Calculated properties

α-strontium metasilicate, ε_biax = +3.6% in the (001) plane, all other strains zero
functional: GW (G₀W₀@PBEsol)
computed band gap: 6.75 eV